Computed values

Calculations on Mn3Pd5 [Cmmm] with DFT-r2SCAN yield a modulus of rigidity of 63 GPa and an E-modulus of 166 GPa.
With DFT-r2SCAN, we obtain for SrPt(BO3)2 [R-3] a modulus of rigidity of 49 GPa and an E-modulus of 130 GPa.
With r2SCAN+rVV10, we obtain for YSc2Te [Cmcm] a modulus of rigidity of 42 GPa and an E-modulus of 105 GPa.
Calculations on Tl3BS3 [P21/m] with DFT-r2SCAN yield a modulus of rigidity of 6 GPa and an E-modulus of 17 GPa.
With DFT-r2SCAN, we obtain for Ag2Mg2F7 [Fd-3m] a modulus of rigidity of 32 GPa and an E-modulus of 86 GPa.
Calculations on BaCuO2(O2) [P-1] with r2SCAN+U yield a modulus of rigidity of 17 GPa and an E-modulus of 46 GPa.
With DFT-r2SCAN, we obtain for orthorhombic barium metaniobate [C222_1] a modulus of rigidity of 59 GPa and an E-modulus of 148 GPa.
Calculations on Zr2Mo2C3 [R-3m] with DFT-r2SCAN yield a modulus of rigidity of 132 GPa and an E-modulus of 336 GPa.